MgNi$_{12}$B$_5$ [Immm] | DFT-r2SCAN | interband ε2 (3 eV) 11 | interband ε2 (5 eV) 7.2
Fe$_2$MnSi [P4/mmm] | DFT-r2SCAN | interband ε2 (0.5 eV) 31 | interband ε2 (0.75 eV) 43 | interband ε2 (1 eV) 56 | interband ε2 (1.25 eV) 51 | interband ε2 (1.5 eV) 39 | interband ε2 (2 eV) 26
LaAg [Cmcm] | DFT-r2SCAN | interband ε2 (3 eV) 7.6 | interband ε2 (5 eV) 3.8
Sr5Al5Si [P-6m2] | DFT-r2SCAN | interband ε2 (3 eV) 12 | interband ε2 (5 eV) 4.9
LaNiSi [P213] | DFT-r2SCAN | interband ε2 (0.5 eV) 57 | interband ε2 (0.75 eV) 22 | interband ε2 (1 eV) 22 | interband ε2 (1.25 eV) 27 | interband ε2 (1.5 eV) 32 | interband ε2 (2 eV) 23
Sc$_4$GeSe$_3$ [I4/mmm] | DFT-r2SCAN | interband ε2 (3 eV) 8.7 | interband ε2 (5 eV) 7.2
CaYTe$_2$ [R-3m] | r2SCAN+rVV10 | interband ε2 (0.5 eV) 0.06 | interband ε2 (0.75 eV) 0.14 | interband ε2 (1 eV) 8.3 | interband ε2 (1.25 eV) 2.8 | interband ε2 (1.5 eV) 1.7 | interband ε2 (2 eV) 1.6
ordered TiSe$_{0.5}$S$_{1.5}$ [R-3m] | r2SCAN+rVV10 | interband ε2 (3 eV) 4.0 | interband ε2 (5 eV) 8.7